DFT results

1. amorphous In-Ga-Zn oxide (In:Ga:Zn = 1:3:6), In atom (neighbours O at 2.02, 2.11, 2.19 and 2.22 Å; H at 1.86 Å; nearest metal Zn at 2.85 Å; 1.86 Å from the defect) at an O vacancy holding one H (charge 0; as H on metal; the missing O was bonded to 1 In, 1 Ga and 1 Zn; nearest metals Ga at 2.1 Å, Zn at 2.2 Å, In at 2.2 Å, Zn at 3.3 Å and Zn at 3.5 Å): r2SCAN (remark: a learned potential made the glass; it may ionize in a larger cell; this form is never the stable one in HSE06) net s spin on the atom (in its PAW sphere) 0.006 electrons, net p spin on the atom (in its PAW sphere) 0.006 electrons, net d spin on the atom (in its PAW sphere) 0.002 electrons
2. amorphous InGaZnO4 (cooled at 3 K/ps), In atom (neighbours O at 2.08, 2.11, 2.11, 2.16, 2.23 and 2.35 Å; nearest metal In at 3.20 Å; 3.78 Å from the defect) at an O vacancy holding one H (charge 0; as H on metal; the missing O was bonded to 1 In and 2 Ga; nearest metals Ga at 1.8 Å, Ga at 2.2 Å, In at 2.4 Å, In at 3.2 Å and In at 3.7 Å): HSE06 on r²SCAN geometries (remark: a learned potential made the glass; it may ionize in a larger cell; this form is never the stable one in HSE06) net s spin on the atom (in its PAW sphere) 0.003 electrons, net p spin on the atom (in its PAW sphere) 0.001 electrons, net d spin on the atom (in its PAW sphere) 0.000 electrons
3. amorphous Ga-Zn oxide (Ga:Zn = 1:1), H atom (neighbours Ga at 1.55 Å (which has 3 O); nearest O at 2.54 and 2.73 Å) at an O vacancy holding one H (charge 0; as H on metal; the missing O was bonded to 2 Ga and 1 Zn; nearest metals Ga at 1.8 Å, Ga at 1.8 Å, Ga at 3.5 Å, Zn at 3.6 Å and Zn at 3.6 Å): HSE06 on r²SCAN geometries (remark: a learned potential made the glass; this form is never the stable one in HSE06) net s spin on the atom (in its PAW sphere) 0.031 electrons
4. amorphous oxide with a metal composition of In:Ga:Zn = 5:1:6, In atom (neighbours O at 2.04, 2.05, 2.06 and 2.07 Å; nearest metal Zn at 3.10 Å; 4.34 Å from the defect) at an O vacancy with one H 2.7 Å away (charge 0; as H on metal; the missing O was bonded to 1 In and 3 Zn; the metals nearest to the vacant site are Zn at 1.9 Å, Zn at 2.0 Å, In at 2.2 Å, Zn at 2.2 Å and Zn at 3.1 Å): HSE06 on r²SCAN geometries (remark: a learned potential made the glass; it may ionize in a larger cell; this form is never the stable one in HSE06) net s spin on the atom (in its PAW sphere) 0.009 electrons, net p spin on the atom (in its PAW sphere) 0.003 electrons, net d spin on the atom (in its PAW sphere) 0.000 electrons
5. non-crystalline In-Ga oxide of metal composition In:Ga = 1:1, O atom (neighbours Ga at 1.86 Å (which has 3 O), In at 2.13 Å (6 O), In at 2.17 Å (6 O); 2.97 Å from the defect) at an O vacancy holding one H (charge 0; as H on metal; the missing O was bonded to 2 In and 1 Ga; nearest metals Ga at 2.0 Å, In at 2.0 Å, In at 2.1 Å, In at 3.7 Å and Ga at 3.7 Å): r2SCAN (remark: a learned potential made the glass; it may ionize in a larger cell; this form is never the stable one in HSE06) net s spin on the atom (in its PAW sphere) 0.008 electrons, net p spin on the atom (in its PAW sphere) 0.033 electrons
6. amorphous oxide with a metal composition of In:Ga:Zn = 1:3:2, O atom (neighbours Ga at 1.88 Å (which has 3 O), Ga at 1.88 Å (5 O), In at 2.13 Å (5 O); 3.28 Å from the defect) at an O vacancy holding one H (charge 0; as H on metal; the missing O was bonded to 2 Ga and 1 Zn; nearest metals Ga at 2.0 Å, Zn at 2.0 Å, Ga at 2.1 Å, Ga at 3.4 Å and Zn at 3.9 Å): r2SCAN (remark: a learned potential made the glass; this form is never the stable one in HSE06) net s spin on the atom (in its PAW sphere) 0.008 electrons, net p spin on the atom (in its PAW sphere) 0.042 electrons
7. non-crystalline In-Zn oxide of metal composition In:Zn = 1:2, Zn atom (neighbours O at 1.92, 1.93 and 1.95 Å; nearest metal In at 2.86 Å; 1.81 Å from the defect) at an O vacancy with one H 2.4 Å away (charge 0; as H on metal; the missing O was bonded to 2 In and 1 Zn; the metals nearest to the vacant site are In at 1.8 Å, Zn at 1.8 Å, In at 2.4 Å, In at 3.1 Å and Zn at 3.7 Å): r2SCAN (remark: a learned potential made the glass; this form is never the stable one in HSE06) net s spin on the atom (in its PAW sphere) 0.022 electrons, net p spin on the atom (in its PAW sphere) 0.043 electrons, net d spin on the atom (in its PAW sphere) 0.016 electrons
8. amorphous oxide with a metal composition of In:Ga:Zn = 1:4:1, H atom (neighbours Ga at 1.70 Å (which has 5 O), Ga at 1.77 Å (5 O); nearest O at 2.20 and 2.30 Å) at an O vacancy with one H 3.7 Å away (charge 0; as H on metal; the missing O was bonded to 3 Ga; the metals nearest to the vacant site are Ga at 1.5 Å, Zn at 2.1 Å, Ga at 2.6 Å, Ga at 3.1 Å and In at 4.0 Å): r2SCAN (remark: a learned potential made the glass; this form is never the stable one in HSE06) net s spin on the atom (in its PAW sphere) 0.003 electrons
9. amorphous oxide with a metal composition of In:Ga:Zn = 2:1:1, H atom (neighbours In at 2.02 Å (which has 5 O), Zn at 2.02 Å (3 O), In at 2.09 Å (4 O); nearest O at 2.43 and 2.54 Å) at an O vacancy with one H 2.0 Å away (charge 0; as H on metal; the missing O was bonded to 2 In and 2 Zn; the metals nearest to the vacant site are In at 2.1 Å, In at 2.2 Å, Zn at 2.2 Å, Zn at 2.4 Å and Zn at 3.4 Å): HSE06 on r²SCAN geometries (remark: a learned potential made the glass; it may ionize in a larger cell; this form is never the stable one in HSE06) net s spin on the atom (in its PAW sphere) 0.014 electrons
10. amorphous oxide with a metal composition of In:Ga:Zn = 3:2:1, Ga atom (neighbours O at 1.81, 1.82 and 1.85 Å; nearest metal Zn at 2.99 Å; 1.72 Å from the defect) at an O vacancy with one H 3.3 Å away (charge 0; as H on metal; the missing O was bonded to 1 Ga and 3 Zn; the metals nearest to the vacant site are Ga at 1.7 Å, In at 1.9 Å, Zn at 2.2 Å, Ga at 3.3 Å and In at 3.8 Å): HSE06 on r²SCAN geometries (remark: a learned potential made the glass; this form is never the stable one in HSE06) net s spin on the atom (in its PAW sphere) 0.043 electrons, net p spin on the atom (in its PAW sphere) 0.069 electrons, net d spin on the atom (in its PAW sphere) 0.013 electrons
11. amorphous In-Ga oxide (In:Ga = 1:2), O atom (neighbours Ga at 1.88 Å (which has 4 O), Ga at 1.99 Å (4 O), In at 2.21 Å (4 O); 5.85 Å from the defect) at an O vacancy holding one H (charge 0; as H on metal; the missing O was bonded to 4 In; nearest metals In at 2.0 Å, In at 2.3 Å, In at 2.4 Å, Ga at 3.4 Å and Ga at 3.6 Å): HSE06 on r²SCAN geometries (remark: a learned potential made the glass; it may ionize in a larger cell; this form is never the stable one in HSE06) net s spin on the atom (in its PAW sphere) 0.013 electrons, net p spin on the atom (in its PAW sphere) 0.017 electrons
12. amorphous In-Ga-Zn oxide (In:Ga:Zn = 1:1:4), In atom (neighbours O at 2.10, 2.11, 2.12, 2.15 and 2.23 Å; nearest metal Zn at 2.98 Å; 4.83 Å from the defect) at an O vacancy holding one H (charge 0; as H on metal; the missing O was bonded to 1 Ga and 2 Zn; nearest metals Zn at 1.7 Å, Ga at 1.8 Å, Zn at 2.1 Å, Zn at 3.1 Å and Zn at 3.2 Å): HSE06 on r²SCAN geometries (remark: a learned potential made the glass; it may ionize in a larger cell; this form is never the stable one in HSE06) net s spin on the atom (in its PAW sphere) 0.005 electrons, net p spin on the atom (in its PAW sphere) 0.002 electrons, net d spin on the atom (in its PAW sphere) 0.001 electrons
13. non-crystalline Ga-Zn oxide of metal composition Ga:Zn = 1:2, Ga atom (neighbours O at 1.88, 1.95, 1.97 and 2.05 Å; nearest metal Zn at 2.76 Å; 2.64 Å from the defect) with the most spin in its sphere at an O vacancy holding one H (charge 0; as H on metal; the missing O was bonded to 2 Ga and 1 Zn; nearest metals Zn at 1.6 Å, Ga at 2.0 Å, Ga at 2.6 Å, Ga at 3.2 Å and Zn at 3.2 Å): LAK on r²SCAN geometries (remark: a learned potential made the glass; it may ionize in a larger cell; this form is never the stable one in HSE06) net s spin on the atom (in its PAW sphere) 0.092 electrons, net p spin on the atom (in its PAW sphere) 0.083 electrons, net d spin on the atom (in its PAW sphere) 0.016 electrons
14. non-crystalline In-Zn oxide of metal composition In:Zn = 2:1, In atom (neighbours O at 2.05, 2.14, 2.15 and 2.22 Å; nearest metal Zn at 2.91 Å; 2.17 Å from the defect) with the most spin in its sphere at an O vacancy with one H 3.1 Å away (charge 0; as H on metal; the missing O was bonded to 3 In and 1 Zn; the metals nearest to the vacant site are In at 1.8 Å, In at 2.2 Å, In at 2.2 Å, In at 3.4 Å and In at 3.5 Å): LAK on r²SCAN geometries (remark: a learned potential made the glass; the structure isn't a minimum in HSE06; this form is never the stable one in HSE06) net s spin on the atom (in its PAW sphere) 0.032 electrons, net p spin on the atom (in its PAW sphere) 0.073 electrons, net d spin on the atom (in its PAW sphere) 0.010 electrons
15. amorphous Ga-Zn oxide (Ga:Zn = 1:5), O atom (neighbours Zn at 1.82 Å (which has 3 O), Zn at 1.94 Å (4 O), Zn at 1.94 Å (4 O); 3.07 Å from the defect) at an O vacancy with one H 2.4 Å away (charge 0; as H on metal; the missing O was bonded to 1 Ga and 3 Zn; the metals nearest to the vacant site are Ga at 1.7 Å, Zn at 2.1 Å, Zn at 2.1 Å, Zn at 2.5 Å and Ga at 3.2 Å): HSE06 on r²SCAN geometries (remark: a learned potential made the glass; this form is never the stable one in HSE06) net s spin on the atom (in its PAW sphere) 0.004 electrons, net p spin on the atom (in its PAW sphere) 0.045 electrons
16. non-crystalline In-Zn oxide of metal composition In:Zn = 5:1, O atom (neighbours In at 2.04 Å (which has 3 O), In at 2.07 Å (6 O), In at 2.17 Å (6 O); 4.67 Å from the defect) at an O vacancy holding one H (charge 0; as H on metal; the missing O was bonded to 4 In; nearest metals In at 1.8 Å, In at 2.4 Å, In at 2.7 Å, In at 2.7 Å and Zn at 3.4 Å): LAK on r²SCAN geometries (remark: a learned potential made the glass; it may ionize in a larger cell; this form is never the stable one in HSE06) net s spin on the atom (in its PAW sphere) 0.004 electrons, net p spin on the atom (in its PAW sphere) 0.061 electrons
17. non-crystalline In-Zn oxide of metal composition In:Zn = 1:3, O atom (neighbours Zn at 1.91 Å (which has 4 O), Zn at 1.96 Å (4 O), In at 2.07 Å (4 O); 4.51 Å from the defect) at an O vacancy holding one H (charge 0; as H on metal; the missing O was bonded to 2 In and 2 Zn; nearest metals In at 2.0 Å, Zn at 2.1 Å, Zn at 2.3 Å, In at 2.6 Å and Zn at 2.7 Å): r2SCAN (remark: a learned potential made the glass; it may ionize in a larger cell; this form is never the stable one in HSE06) net s spin on the atom (in its PAW sphere) 0.006 electrons, net p spin on the atom (in its PAW sphere) 0.058 electrons
18. amorphous oxide with a metal composition of In:Ga:Zn = 10:1:1, In atom (neighbours O at 2.05, 2.10, 2.12 and 2.16 Å; nearest metal In at 3.13 Å; 2.19 Å from the defect) at an O vacancy (charge +1; the missing O was bonded to 3 In; nearest metals In at 2.2 Å, In at 2.3 Å, In at 2.8 Å, Zn at 3.6 Å and In at 3.7 Å): r2SCAN (remark: a learned potential made the glass; it may ionize in a larger cell; this form is never the stable one in HSE06) net s spin on the atom (in its PAW sphere) 0.030 electrons, net p spin on the atom (in its PAW sphere) 0.023 electrons, net d spin on the atom (in its PAW sphere) 0.012 electrons
19. amorphous oxide with a metal composition of In:Ga:Zn = 1:2:1, In atom (neighbours O at 2.05, 2.07, 2.07 and 2.14 Å; nearest metal Zn at 3.00 Å; 3.61 Å from the defect) at an O vacancy holding one H (charge 0; as H on metal; the missing O was bonded to 1 In and 2 Ga; nearest metals Ga at 1.8 Å, Ga at 2.3 Å, Ga at 3.1 Å, In at 3.4 Å and Ga at 3.5 Å): HSE06 on r²SCAN geometries (remark: a learned potential made the glass; this form is never the stable one in HSE06) net s spin on the atom (in its PAW sphere) 0.001 electrons, net p spin on the atom (in its PAW sphere) 0.000 electrons, net d spin on the atom (in its PAW sphere) 0.000 electrons
20. non-crystalline Ga-Zn oxide of metal composition Ga:Zn = 5:1, Ga atom (neighbours O at 1.84, 1.85, 1.88 and 1.90 Å; nearest metal Ga at 3.08 Å; 4.25 Å from the defect) at an O vacancy holding one H (charge 0; as H on metal; the missing O was bonded to 2 Ga and 2 Zn; nearest metals Zn at 1.8 Å, Ga at 1.9 Å, Ga at 2.0 Å, Zn at 2.2 Å and Ga at 3.3 Å): r2SCAN (remark: a learned potential made the glass; it may ionize in a larger cell; this form is never the stable one in HSE06) net s spin on the atom (in its PAW sphere) 0.006 electrons, net p spin on the atom (in its PAW sphere) 0.003 electrons, net d spin on the atom (in its PAW sphere) 0.001 electrons
21. amorphous Ga2O3, Ga atom (neighbours O at 1.77, 1.87, 1.88 and 1.89 Å; nearest metal Ga at 2.79 Å; 7.16 Å from the defect) at an O vacancy holding one H (charge 0; as H on metal; the missing O was bonded to 3 Ga; nearest metals Ga at 2.0 Å, Ga at 2.1 Å, Ga at 2.1 Å, Ga at 3.0 Å and Ga at 3.2 Å): LAK on r²SCAN geometries (remark: a learned potential made the glass; this form is never the stable one in HSE06) net s spin on the atom (in its PAW sphere) 0.002 electrons, net p spin on the atom (in its PAW sphere) 0.002 electrons, net d spin on the atom (in its PAW sphere) 0.001 electrons
22. amorphous Ga-Zn oxide (Ga:Zn = 2:1), H atom (neighbours Ga at 1.86 Å (which has 4 O); nearest O at 2.43 and 2.44 Å; H at 0.922 Å) at an O vacancy holding two H (charge +1; as H2; the missing O was bonded to 2 Ga and 2 Zn; nearest metals Ga at 2.2 Å, Ga at 2.3 Å, Zn at 2.3 Å, Zn at 2.4 Å and Zn at 3.4 Å): LAK on r²SCAN geometries (remark: a learned potential made the glass; this form is never the stable one in HSE06) net s spin on the atom (in its PAW sphere) 0.061 electrons